ordered Ga0.25Al0.75As0.75P0.25 in R3m, No. 160 | r2SCAN | formation energy from the elements -0.61 eV/atom